DFT results

PBE0-D3(BJ) predicts that gaseous Se(CF3)2 has a dipole moment μ of 0.99 D, an E(HOMO) of -8.08 eV, a calculated HOMO/LUMO gap, ΔEH-L of 6.72 eV, an E_ZPE of 75.9 kJ/mol, a standard molar entropy S°_m(298 K) of 391 J/(mol K) and a harmonic wavenumber of the strongest infrared band of 1077 cm⁻¹.

binary-encounter-Bethe (BEB) theory on Hartree-Fock orbitals with an ωB97M-V threshold gives gaseous MoCl2(NCMe)2 (name: bis(acetonitrile)dichloromolybdenum) (remark: not checked against measurements; Hartree-Fock's electronic state may differ from DFT's) an electron-impact ionization rate constant (Maxwellian EEDF, Te = 2 eV) of 1.3e-15 m³/s, an electron-impact ionization rate constant (Maxwellian EEDF, Te = 3 eV) of 7.9e-15 m³/s, an electron-impact ionization rate constant (Maxwellian EEDF, Te = 5 eV) of 4.2e-14 m³/s and an electron-impact ionization rate constant (Maxwellian EEDF, Te = 10 eV) of 1.9e-13 m³/s.

CCSD(T)//ωB97X-D3(BJ) gives the gas-phase dissociation GaCl(OMe) → Ga(OMe) + Cl (remark: not checked against measurements) a BDE at 0 K of 2.07 eV.

LAK on r2SCAN geometries predicts that a Ga atom (neighbours O at 1.83, 1.93 and 2.05 Å; nearest metal Ga at 3.18 Å; 1.82 Å from the defect) with the most spin in its sphere at an O vacancy (charge +1; the missing O was bonded to 3 Ga; nearest metals Ga at 1.8 Å, Ga at 2.1 Å, Ga at 2.6 Å, Ga at 3.1 Å and Ga at 3.1 Å) in amorphous gallium-zinc oxide (5:1 Ga:Zn) (remark: a learned potential made the glass; this form is never the stable one in HSE06) has an integrated s spin density within the atom's PAW sphere of 0.218 electrons, a p contribution to the atom's net spin in its projector augmented-wave (PAW) sphere of 0.114 electrons and a net spin of d character in the atom's projector augmented-wave sphere of 0.000 electrons.